orthorhombic Sc3IrAg2 (Cmmm, #65); r2SCAN; absorption cross section per particle volume (C_abs/V) for a small sphere immersed in water, 400 to 700 nm: 24 μm²/μm³; absorption cross section per particle volume (C_abs/V) for a small sphere immersed in water, 700 to 1350 nm: 8.2 μm²/μm³
orthorhombic HoVB4 (Pbam, #55); r2SCAN; C44: 227 GPa; C55: 223 GPa; C66: 235 GPa